According to optB88-vdW//rev-vdW-DF2, HCHO(ads) on CO-precovered Ru(0001) with a CO areal density of 9.8 × 10^14 cm⁻² (1.02 nm² cell) (remark: the same calculation in rev-vdW-DF2 missed its lab check on clean surfaces) has a chemisorption or physisorption energy (negative if bound) of -1.18 eV and a shift in adsorption energy vs. the clean surface (positive if weaker) of 0.18 eV.
According to HSE06-D3(BJ)//r2SCAN+rVV10, the etch step (*O)2SiCl2 + HCl(g) + H2O(g) → (*O)SiCl3 + *OH + H2O(g) (HCl breaking the Si-O back bond, with H2O as the proton's relay; once the site has reacted with 1 HCl) on low-cristobalite SiO2(101) carrying 4.9 single silanol (≡Si–OH) sites per nm² (1.63 nm² cell) has a calculated electronic gap of the starting thin slab model, counting surface states of 7.57 eV, an E_HOMO − E_vac of the slab before reaction of -8.99 eV, a position of the slab's lowest empty level prior to reaction, with the vacuum level set to zero of -1.42 eV, a calculated band gap Eg of the thin slab after reaction (surface states included, any gas-phase product removed) of 7.41 eV, a position of the slab's highest occupied electronic level after the step and loss of any gaseous product (vacuum level set to zero) of -8.82 eV and a lowest unoccupied energy level of the slab relative to vacuum after the reaction step and removal of any gaseous product of -1.41 eV.
At the r2SCAN molecular dynamics level, a PKA on the N sublattice of Si3N4 (trisilicon tetranitride) (β-Si3N4 structure, on a threefold axis, bonded to 3 Si, 182-atom cell at 0 K, kicked about 3° off [10-10], 6° from pointing at a bonded neighbour, on a line that passes 0.2 Å from the Si atom 1.7 Å ahead, one trajectory after a recoil of 46.9 eV) shows a displacement of the primary knock-on atom from its lattice site at 26.35 fs of 0.88 angstrom, a displacement of the primary knock-on atom from its lattice site at 39.68 fs of 1.37 angstrom, a displacement of the primary knock-on atom from its lattice site at 59.2 fs of 1.69 angstrom, a displacement of the primary knock-on atom from its lattice site at 88.4 fs of 1.68 angstrom, a displacement of the primary knock-on atom from its lattice site at 129.92 fs of 1.79 angstrom and a displacement of the primary knock-on atom from its lattice site at 194.41 fs of 2.17 angstrom.
At the r2SCAN on r2SCAN+rVV10 geometries level, intact adsorbed AsMe3 on bare Cu(111) surface (coverage 1.14 per nm²) shows an adsorbate-modified work function of 3.54 eV.